First-principles data

Ge1 Hf1 Ti1 (P4/nbm), 2 + 2 superlattice; r2SCAN meta-GGA; computed bandgap energy: 0.00 eV
ordered Ta₀.₅Nb₀.₅Au₄Ag (P4/mmm), 1 + 1 superlattice; TPSS; computed bandgap energy: 0.00 eV
Ti3TlN (Pm-3m); DFT (PBEsol); atomic volume: 14.4 A^3/atom
BaSiGe (P2/m), 1 + 1 superlattice; SevenNet-l3i5 (machine-learned potential); enthalpy of formation: -0.44 eV per atom
Ba1 Cs1 Sb1 (P6₃/mmc); PET-OMAD-S+D3(BJ) (machine-learned potential); elastic tensor component C44: 22.55 GPa; maximum phonon frequency at Γ (simulation cell): 110.4 cm-1; νH: 0.167; longitudinal wave velocity of the polycrystalline aggregate: 2.998 km/s; transverse elastic wave velocity in the polycrystal: 1.897 km/s; elastic-constant Debye temperature TD: 185.0 K
Hf1 S1 Se1, 2D sheet, two layers, turned 180°, Se over Hf; PBE0@PBE; computed lowest direct band-gap energy E_dir: 3.287 eV
ordered Co₂FeAl₀.₅Ga₀.₅ (P4/mmm), 1 + 1 superlattice; DFT (PBEsol); magnetic moment per atom: 1.24 μB/atom
ScTiCuAl3 (P3m1), 1 + 1 superlattice; r2SCAN meta-GGA; atomic volume: 16.5 A^3/atom
Cu1 Sc1 Si1 (P6₃/mmc); r2SCAN meta-GGA; enthalpy of formation: -0.66 eV per atom
ordered TiMg₀.₅Zn₀.₅Ga (P-6m2), 1 + 1 superlattice; r²SCAN+D3(BJ)-ATM; atomic volume: 15.8 A^3/atom
ordered Ba₀.₅Ca₀.₅Si₂ (P6/mmm), 2 + 2 superlattice; r2SCAN meta-GGA; atomic volume: 22.6 A^3/atom
Mo3 Si2 V3 (R-3), 2 + 2 superlattice; r2SCAN meta-GGA; atomic volume: 13.6 A^3/atom
Ni2 Sb1 Y1 (P6₃/mmc); PBEsol+DMFT; maximum PM-phase persistent d-shell moment: 0.086 μ_B; highest instantaneous on-site magnetic moment of the d electrons: 0.966 μ_B; quasiparticle mass enhancement: 1.304
Ga1 Nb1 Ta1 (I4mm); r2SCAN meta-GGA; atomic volume: 17.1 A^3/atom
ordered Ba₀.₅Sr₀.₅Zn₂Bi₂ (Pmmn), 2 + 2 superlattice; r2SCAN meta-GGA (remark: doubtful: the k-mesh, or the interpolation on it, may be too coarse); electronic density of states near the Fermi level (within about 0.4 eV): 0.271 states/eV per atom
Au1 Cu1 Sn1 (I4/mmm); r2SCAN meta-GGA; unit-cell parameter a: 4.120 angstrom; lattice parameter c: 12.79 angstrom; mass density: 11.60 g cm⁻³; mean nearest-neighbor separation: 2.685 angstrom; mean Au–neighbor distance (9 nearest neighbors): 2.786 angstrom
Ag1 Co2 Cu2 Ni1 (Amm2), 1 + 1 superlattice; PET-OMat-S (machine-learned potential); shear modulus (VRH average): 49.11 GPa; Young's modulus (Voigt–Reuss–Hill average): 132.8 GPa; maximum phonon frequency at Γ (simulation cell): 248.3 cm-1; νH: 0.352; longitudinal wave velocity of the polycrystalline aggregate: 4.836 km/s; transverse elastic wave velocity in the polycrystal: 2.312 km/s
Ag1 Cu1 Sc2 (Cmcm); r2SCAN meta-GGA; electronic density of states near the Fermi level (within about 0.4 eV): 0.746 states/eV per atom
B2 V1 W1 (Imm2); PBEsol+DMFT; maximum PM-phase persistent d-shell moment: 0.150 μ_B; highest instantaneous on-site magnetic moment of the d electrons: 1.695 μ_B; quasiparticle mass enhancement: 1.114
Ba1 Cu1 La1 S3 (P2₁/m); PET-MAD-S 1.6 (machine-learned potential); shear modulus (VRH average): 26.99 GPa; Young's modulus (Voigt–Reuss–Hill average): 68.66 GPa; νH: 0.272; longitudinal wave velocity of the polycrystalline aggregate: 4.343 km/s; transverse elastic wave velocity in the polycrystal: 2.431 km/s; elastic-constant Debye temperature TD: 270.5 K
Mn1 Rh5 (Cmmm); DFT (PBEsol); enthalpy of formation: -0.07 eV per atom
Ga1 Li1 Ni1 Ru1 (F-43m); SevenNet-l3i5 (machine-learned potential); enthalpy of formation: -0.17 eV per atom
HfLi2Au2Hg (Cm); rVV10; computed bandgap energy: 0.00 eV
Co1 Fe1 Pd3 (R3m); SevenNet-l3i5 (machine-learned potential); elastic tensor component C44: 55.66 GPa; maximum phonon frequency at Γ (simulation cell): 433.8 cm-1; νH: 0.312; longitudinal wave velocity of the polycrystalline aggregate: 5.010 km/s; transverse elastic wave velocity in the polycrystal: 2.618 km/s; elastic-constant Debye temperature TD: 360.4 K